Calculated properties

When a Ta atom (bonded to 5 F, and to Ni of the surface) of intact adsorbed TaF5 on bare NiSi(010), in the setting Pnma, whose b is the shortest axis (coverage 0.89 per nm²) is calculated with r2SCAN ΔSCF on r2SCAN+rVV10 geometries (remark: not checked against measurements; the thin slab distorts; the surface is metastable, as it has a lower form; partly dissociated, with a bond stretched by over 18%; at best metastable, as a reacted form is lower; less sure for a transition metal in a compound), the XPS chemical shift of Ta 4f7/2 vs. Ta bonded to 5 F in TaF5(g) (adsorbate-free surface work function added) is -4.89 eV, the initial-state Ta 4f7/2 binding energy shift (vs. Ta bound to 5 F in gaseous TaF5, work function of the adsorbate-free surface added) is -0.65 eV and the final-state (FS) term of the Ta 4f7/2 CLS (ref. Ta bound to 5 F in TaF5 gas, adsorbate-free surface WF added) is -4.24 eV.
We ran RPBE ΔSCF on r2SCAN+rVV10 geometries on a surface Ta atom (bonded to 5 N, and to Co of the adsorbate; 0.6 Å below the adsorbate-free surface's top heavy atom; one of 2 alike) beside intact adsorbed CoCp2 on bare cubic TaN(100), distorted (coverage 0.65 per nm²) (remark: its lab check passed, but had no case like this; the thin slab distorts; the surface is metastable, as it has a lower form; partly dissociated, with a bond stretched by over 18%; the slab is probably too thin, so it may be 0.4 eV off) and found that its Ta 4f7/2 binding energy shift relative to the substrate peak is -0.21 eV.